DFT results

According to PBEsol, Fe_5 on clean RuO2(110) (unreacted with the surface) (remark: the same calculation in r2SCAN+rVV10 missed its lab check; rests on an intact structure that is metastable against reacting with the surface; the slab's magnetism may be an artefact) has an energy change on going from the flat-lying to the heaped or upright form of -0.23 eV.